First-principles data

hydrogen-terminated Si(001)-2×1 surface with SB steps in the non-rebonded configuration, reaction SiHCl3(g) + H* → SiHCl2* + HCl(g) (exchange with a surface group; the two bonds swap partners) at a surface Si atom at a step's edge, 4.73 nm² cell by rev-vdW-DF2//r²SCAN+rVV10 (remark: not checked against measurements) → activation energy from the adsorbed state 2.25 eV, transition state energy with respect to the isolated reactants 1.94 eV, Eb,rev referenced to the adsorbed products 1.36 eV, overall activation energy, largest rise from any state to a later one, with desorption included 2.25 eV
amorphous SiO2 with 4.1 OH per nm², reaction O-H* + O-HfBr3* → (O)2HfBr2* + HBr (later ligand exchange; following O-H* + HfBr4 → O-HfBr3* + HBr; the grafted Hf is bonded to one O and one OH of the surface), 1.45 nm² cell by rev-vdW-DF2//r²SCAN+rVV10 (remark: r2SCAN+rVV10 missed its lab check on barriers; one patch of a glass that a learned potential made) → activation energy Ea 0.60 eV, Eb,rev referenced to the adsorbed products 0.21 eV, overall activation energy, largest rise from any state to a later one, with desorption included 0.74 eV
Si0.5Ge0.5(100)-(2×1), with one F on each dimer atom, etch step (*Ge)2(*SiF)GeF → the surface without it + GeF2(g) (GeF2 leaving, with its neighbour's F), 1.22 nm² cell by rev-vdW-DF2//r²SCAN+rVV10 (remark: r2SCAN+rVV10 missed its lab check on barriers; for the first to leave a perfect terrace; its electronic state is in doubt; one random arrangement of the alloy) → energy barrier 3.48 eV, Ea,reverse relative to an intermediate 0.76 eV
amorphous Si3N4 surface with 4.3 NH2 nm⁻² and 4.3 NH nm⁻², reaction N-[C4H8O]* + Mo(NtBu)2(NMe2)2 → N-Mo(NtBu)2(NMe2)* + [C4H8O]NMe2* (Mo(NtBu)2(NMe2)2 = bis(tert-butylimido)bis(dimethylamido)molybdenum) at a full inhibitor layer of butanal (bound by butanal → C4H8O*; 0.9 per nm²), 1.16 nm² cell by optB88-vdW//r²SCAN+rVV10 (remark: not checked against measurements; crowded by its periodic images; from a constrained structure, not a true saddle; its edge-sharing tetrahedra may be unusually reactive; one patch of a glass that a learned potential made; the slab has a lower form) → activation barrier from the adsorbed state 5.29 eV
clean Si(001)-2×1, with one Sb atom just under the site, reaction PH3(g) → PH2* + H* (dissociative adsorption) at the two atoms of one dimer (bare Si and bare Si), 2.36 nm² cell by r²SCAN+rVV10 (remark: this method missed its lab check on barriers) → activation energy from the adsorbed state 0.77 eV, transition state energy with respect to the isolated reactants -0.55 eV, barrier for the reverse reaction 1.67 eV